Calculated properties

PET-MAD-S 1.6 (machine-learned potential) run on Y₂Pt₂In₃ in C2/m, (001) face, d_slab = 13.6 Å finished: γ_surf = 1.15 J/m²
TM run on NaZrS₂ in R3̄m, (112̄0) face, d_slab = 5.4 Å finished: density of states within about 0.2 eV of the Fermi energy = 0.245 states/eV per atom
r2SCAN+rVV10 run on CaFeCoC₂ in I4̄m2, (100) face, d_slab = 10.2 Å finished: density of states within about 0.2 eV of the Fermi energy = 0.464 states/eV per atom
SOGGA run on NiAlP, film, in (110) orientation,, approximately 12 Å thick, indexed in the ordered unit cell, with In on the outermost Al sites finished: density of states within about 0.2 eV of the Fermi energy = 0.379 states/eV per atom
HSE06 run on YHfN₂ in R3̄m finished: density of states within about 0.2 eV of the Fermi energy = 0.186 states/eV per atom, mean magnitude of the group velocity on the Fermi surface = 10.29 10⁵ m/s
PET-OMAD-S (machine-learned potential) run on Zr₃RuZn₂ in P4/mmm finished: elastic tensor component C44 = 58.69 GPa, Poisson's ratio νH in the Hill approximation = 0.346, longitudinal wave velocity of the polycrystalline aggregate = 4.813 km s⁻¹, S-wave velocity of the polycrystalline material = 2.338 km s⁻¹, Debye temperature from elastic constants = 301.1 K
LDA run on Zr₇C₃N₄ in C2/m, neutral interstitial nitrogen, 42-atom supercell finished: density of states within about 0.4 eV of the Fermi energy = 0.262 states/eV per atom
PET-OMAD-S (machine-learned potential) run on In₂STe₂ in Imm2, (100) face, d_slab = 8.7 Å finished: γ_surf = 0.33 J/m²